Q: What does HSE06 + spin-orbit coupling give for Hf2RuPdSb2 (space group I-42d)?
A: The intrinsic Seebeck coefficient at 600 K with DOS scattering is -42 μV/K and the intrinsic Seebeck coefficient at 900 K with DOS scattering is -57 μV/K.